Computed values

| Formula | Symmetry | System | Method | Remark | Result |
|---|---|---|---|---|---|
| Pt5In | Cmmm | interstitial B | r2SCAN | - | binding energy of one added B atom 0.54 eV; volume that one added B atom takes up 9.7 Å³; change of the cell's net moment with one B atom added 0.00 μB |
| orthorhombic MnFe$_4$Si$_3$ | Amm2, No. 38 | boron interstitial | r2SCAN | - | binding energy of one added B atom 0.60 eV; volume that one added B atom takes up 0.9 Å³; change of the cell's net moment with one B atom added -2.28 μB |
| orthorhombic Ca$_4$Pd$_3$Cu | Pmm2, No. 25 | boron interstitial | r2SCAN | with the framework broken | binding energy of one added B atom -1.04 eV |
| cubic WMo | Fd$\bar{3}$m, No. 227 | boron interstitial | r2SCAN | - | binding energy of one added B atom -1.90 eV; volume that one added B atom takes up 10.2 Å³; change of the cell's net moment with one B atom added 0.00 μB |
| tetragonal CoSi$_4$ | I4/mmm, No. 139 | boron interstitial | PBEsol | - | binding energy of one added B atom -1.88 eV; volume that one added B atom takes up 7.9 Å³; change of the cell's net moment with one B atom added 0.00 μB |
| orthorhombic La$_4$Ni$_3$Rh | Pmm2, No. 25 | boron interstitial | r2SCAN | - | binding energy of one added B atom -0.35 eV; volume that one added B atom takes up 12.5 Å³; change of the cell's net moment with one B atom added 0.00 μB |
| monoclinic Mg$_{17}$GaAl$_{11}$ | Cm, No. 8 | boron interstitial | MS2 | - | binding energy of one added B atom -1.05 eV; volume that one added B atom takes up 2.6 Å³; change of the cell's net moment with one B atom added 0.00 μB |
| NbGe | P213 | interstitial B | r2SCAN | - | binding energy of one added B atom -0.52 eV; volume that one added B atom takes up 3.1 Å³; change of the cell's net moment with one B atom added 0.00 μB |
| tetragonal Ti$_5$Si$_4$ | P4$_1$2$_1$2, No. 92 | boron interstitial | r2SCAN | - | binding energy of one added B atom -0.86 eV; volume that one added B atom takes up 6.4 Å³; change of the cell's net moment with one B atom added 0.00 μB |
| triclinic Co$_{13}$Ir$_2$ | P$\bar{1}$, No. 2 | boron interstitial | r2SCAN | - | binding energy of one added B atom -0.83 eV; volume that one added B atom takes up 4.4 Å³; change of the cell's net moment with one B atom added -1.7 μB |
| hexagonal Co$_{13}$Pt$_3$ | P$\bar{6}$m2, No. 187 | boron interstitial | r2SCAN | - | binding energy of one added B atom -0.42 eV; volume that one added B atom takes up 6.3 Å³; change of the cell's net moment with one B atom added -1.06 μB |
| tetragonal V$_5$SiC$_2$ | I4/mcm, No. 140 | boron interstitial | r2SCAN | with one C atom pushed out of its site | binding energy of one added B atom -1.51 eV; volume that one added B atom takes up 7.2 Å³ |